Simulation summary

At the PBEsol level, AuSbS2 (space group R-3m) (remark: doubtful: it includes the strain energy of another functional's geometry) shows a heat of formation of -0.04 eV per atom.